Simulation summary

PBEsol on r2SCAN+rVV10 geometries run on Pca2_1 ZrO₂ (100) slab in vacuum (6 cation layers), polar c axis, coverage of 2 HF per 26 Å² on each face (remark: not checked against measurements; the bare film is only metastable) finished: energy change from the bare film (per HF taken up, negative if favorable) = -1.815 eV
r2SCAN on r2SCAN+rVV10 geometries run on Pca2_1 Hf₀.₅Zr₀.₅O₂ (001) slab in vacuum (6 cation layers), after uptake of 1 NH₃ on each of the two surfaces of a 26 Å² cell, polar axis [001], Hf and Zr occupying alternate planes, face polarity assigned from the original cut (remark: not checked against measurements; the film left that phase as it relaxed, and what it became depends on the search; rough, as the bare film leaves this phase) finished: energy change from the bare film (per NH3 taken up, negative if favorable) = -0.892 eV
LDA on r2SCAN+rVV10 geometries run on Pca2_1 HfO₂ (011) slab in vacuum (8 cation layers), c as polar axis, both surfaces N-substituted, each with 1 × 2 N replacing 1 × 3 O per 37 Å² (remark: not checked against measurements; includes the effect of the field from its faces' net charge; the bare film is only metastable) finished: energy change from the bare film (per 3 O replaced by 2 N, taking up NH3 and giving off H2O, negative if favorable) = 4.155 eV